Computed values

When Li5GaO4 in P-4m2 is calculated with HSE06, the theoretical least direct gap is 5.85 eV.
When Ir1 Sb1 Si1 in P2_13 is calculated with PBE, the energy of formation is -0.3 eV/atom.
We ran r2SCAN+U on FeHfF6 in P-1 and found that its volume is 15 Å³/atom.
We ran r2SCAN on Cu1 I1 K2 O6 in Fm-3m and found that its energy of formation is -0.8 eV/atom.
We ran r2SCAN+rVV10 on Cs2WO3Te in Cmc21 and found that its bulk modulus is 15 GPa.
When Te5 Zr1 in Cmcm is calculated with r2SCAN+D4, the energy of formation is -0.6 eV/atom.
When La3 Lu4 Th4 in I4/mmm is calculated with r2SCAN, the net moment is 0.0 μB/atom.
When Ca3P3N7 in P2/c is calculated with G0W0@r2SCAN, the theoretical excess of the least direct gap over the band gap by G0W0, before the exciton is 0.12 eV.
When Ge3As2Te2 in R-3m is calculated with r2SCAN+rVV10, the theoretical band gap is 0.0 eV.
When Mn5 O8 in C2/m is calculated with HSE06, the net moment is 0.0 μB/atom.
When Cl3 N1 in Cmc2_1 is calculated with r2SCAN+D4, the theoretical band gap is 1.8 eV.
We ran r2SCAN+rVV10 on Ag2 Pb1 S4 Si1 in I-42m and found that its volume is 21 Å³/atom.
We ran r2SCAN+rVV10 on Ge1 Li2 S4 Zn1 in Pc and found that its density is 2.94 g/cm³, its energy above competing phases is -24 meV/atom and its cohesive energy is 3.70 eV/atom. Experiment gives Ge1 Li2 S4 Zn1 (α, orthorhombic) a density of 2.922 g/cm³ (calculated from X-ray cell).
When O8 P4 in C2/c (scheme: MBD, parts: molecules) is calculated with HSE06 without dispersion (on r2SCAN+D4's structures), the lattice energy in HSE06 without a dispersion term is 17.9 kJ/mol.
When Nb1 O3 Tl1 in R-3 is calculated with r2SCAN, the volume is 18 Å³/atom.
When Ni9O8F2 in C2/m is calculated with r2SCAN+U, the energy of formation is -1.4 eV/atom.
We ran DD-RSH-CAM with spin-orbit coupling on Al3 P1 Se3 in Cc and found that its theoretical band gap is 2.7 eV.
When hexagonal Rb2MnF6 is calculated with r2SCAN+U+rVV10 (remark: the magnetic order is undecided), the largest atomic moment is 2.50 μB, the magnetisation is 0.25 T and the lead of parallel spins over the best other order is 0.0 meV per magnetic atom.
When KYZrS4 in Pmma is calculated with r2SCAN+rVV10, the energy of formation is -2.0 eV/atom.
When Ge1 Hg2 Se4 in I-4 is calculated with r2SCAN+rVV10, the shear modulus is 18 GPa and the Young's modulus is 47 GPa.
We ran r2SCAN on Cr2 S3 in C2/m and found that its net moment is 0.0 μB/atom.
We ran r2SCAN+rVV10 on NaSbO2(OH)2 in P21212 and found that its volume is 10 Å³/atom.
When Cd1 Mn1 O6 V2 in Amm2 is calculated with r2SCAN+U, the net moment is 0.7 μB/atom.
When Cs2RbAg3Sb2 in R-3m is calculated with r2SCAN, the volume is 37 Å³/atom.
When Li2 Mg1 Se4 Si1 in P-42c is calculated with r2SCAN+rVV10, the volume is 23 Å³/atom.
We ran HSE06 on S3O4Cl4 in P1 and found that its theoretical least direct gap is 3.74 eV.
We ran r2SCAN on As3 Be3 K1 Mn1 in P4mm and found that its energy of formation is -0.4 eV/atom.
We ran r2SCAN on In1 Ni2 Ta2 in P4/mbm and found that its bulk modulus is 200 GPa.
When Cl3 Y1 in P6_3/m is calculated with vdW-DF-cx, the density is 3.52 g/cm³. When Cl3 Y1 (C2/m) is measured, the density is 2.67 g/cm³.
We ran r2SCAN on Pt3 Zn1 Zr2 in P4/mmm and found that its volume is 17 Å³/atom.
When BiZnS2Cl in Pnma is calculated with r2SCAN, the energy of formation is -0.8 eV/atom.
When Mo2O5 in C2/c is calculated with r2SCAN+U, the energy of formation is -1.9 eV/atom.